Computed values

crystal & space group & case & method & remark & result & expt. \\
\hline
zirconium chromium antimonide Zr6CrSb2 & P-62m & -1.5% strain along the [1-100] axis, no transverse cell relaxation & HISS & - & density of states within about 0.2 eV of the Fermi energy 0.398 states/eV per atom; energy relative to the unstrained structure 3.213 meV/atom; tension-positive uniaxial stress -3.335 GPa & - \\
indium gallium sulfide InGaS3 & P61 & (0001) biaxial strain, ε = +2% & r2SCAN & doubtful: two programs disagree under PBEsol & hole effective mass (harmonic mean over directions) 1.869 m0 & - \\
Pt-Ag compound Pt3Ag5 & Cmmm & - & PBEsol & - & density of states within about 0.2 eV of the Fermi energy 0.471 states/eV per atom & - \\
Al3N2As & Cmc21 & (001) biaxial strain, ε = +2.25% & r2SCAN & - & hole effective mass (harmonic mean over directions) 1.002 m0; energy relative to the unstrained structure 13.02 meV/atom; mean biaxial stress (tension positive) 6.740 GPa & - \\
Al6Se5S & P3m1 & (0001) biaxial strain, ε = +1.5% & DD-PBE0 & - & computed direct band gap 2.835 eV & - \\
lanthanum iridium gallium silicide La2Ir3GaSi4 & P-4m2 & pressurized to 6 GPa & SCAN & - & density of states within about 0.2 eV of the Fermi energy 0.592 states/eV per atom & - \\
V-Cu compound V2Cu & P-3m1 & - & r2SCAN & - & formation energy from the elements 0.19 eV/atom & - \\
C10H12N2O8S2 & P-1 & pressurized to 1.5 GPa & r2SCAN+D3(BJ) & - & longest H–X distance (X = first-shell neighbor) 1.080 Å; relative volume variation -7.127 % & - \\
strontium cobalt gallium oxide SrCoGaO6 & P-31m & - & r2SCAN & doubtful: the run may have ended in a false, metastable or unconverged electronic or spin state & formation energy from the elements -1.37 eV/atom & - \\
silver zinc gallium sulfide Ag2ZnGa2S5 & Cm & - & PET-MAD-S 1.6 (machine-learned potential) & - & V/N 21.1 Å3/atom & - \\
barium strontium oxide BaSrO4 & C2/m & pressurized to 12 GPa & rSCAN & - & hole effective mass (harmonic mean over directions) 2.456 m0 & - \\
Fe-Pt-Ni compound Fe4Pt3Ni & C2/m & - & PET-OMat-S (machine-learned potential) & - & V/N 13.3 Å3/atom & - \\
Co-Rh-Ni compound Co4RhNi & P-6m2 & - & HSE06 & - & density of states within about 0.2 eV of the Fermi energy 0.247 states/eV per atom; electron spin polarization in an energy window around E_F 7.69 %; maximum local spin moment 2.260 μB & - \\
Ta-Co-Ag compound Ta4Co7Ag & R-3m & [1-100] axis strained uniaxially by -1% & MACE-MPA-0 (machine-learned potential) & - & energy relative to the unstrained structure 0.942 meV/atom; tension-positive uniaxial stress -2.274 GPa & - \\
WSe2 (tungsten diselenide) & P-6m2 & - & GFN1-xTB (tight binding) & doubtful: it relaxed to a cell whose proportions differ from the given one's by over 8% & effective mass of electrons 0.61 m0 & - \\
Ba2FeNbO6 (barium iron niobate) & P4/mmm & initial space group Cm & r2SCAN & - & magnetic moment per atom 0.48 μB/atom & - \\
Sr-Ca-Ir-Rh compound SrCaIrRh3 & R3m & (11-20) biaxial strain, ε = +2% & r2SCAN & - & V/N 18.8 Å3/atom & - \\
hafnium zirconium platinum germanide HfZr2Pt4Ge4 & Immm & pressurized to 6 GPa & r2SCAN & doubtful: the average over energy may be far from the value at the Fermi level itself, and can even change the other way & density of states within about 0.4 eV of the Fermi energy 0.295 states/eV per atom & - \\
Cr-Co-Sn compound CrCo2Sn & Fm-3m & - & PBEsol & - & V/N 12.9 Å3/atom & - \\
Zr2PdAuGa2 & P-3m1 & P-3m1 order with 38% unlike pairs & PBEsol & - & D_calc 9.914 g cm⁻³; mean distance to the closest neighbouring atom 2.667 Å; unit-cell edge length a 4.406 Å; c-axis lattice parameter 24.92 Å & - \\
AgF2 (silver(II) fluoride) & Cmce & (010) biaxial strain, ε = +1.5% & r2SCAN+D3(BJ) & - & unit-cell edge length a 5.768 Å; lattice constant b 5.553 Å; c-axis lattice parameter 5.271 Å; D_calc 5.739 g cm⁻³; mean distance to the closest neighbouring atom 2.088 Å; minimum first-shell distance around Ag 2.088 Å & unstrained AgF2 (Pbca): density = 5.942 g/cm³ (293 K) \\
lanthanum palladium oxide La2Pd2O7 & Fd-3m & - & mTASK & - & computed direct band gap 1.478 eV & - \\
C2H14F4O5SeZr & P-1 & - & rVV10 & - & D_calc 2.330 g cm⁻³; mean distance to the closest neighbouring atom 1.218 Å; unit-cell edge length a 7.256 Å; lattice constant b 8.354 Å; c-axis lattice parameter 9.314 Å; average first-shell bond length around the Se site 1.757 Å & - \\
sodium indium arsenide NaInAs & C2/m & (001) biaxial strain, ε = +0.5% & PBEsol & - & unit-cell edge length a 10.93 Å; lattice constant b 4.133 Å; c-axis lattice parameter 7.588 Å; D_calc 4.778 g cm⁻³; mean distance to the closest neighbouring atom 2.809 Å; minimum first-shell distance around In 2.708 Å & - \\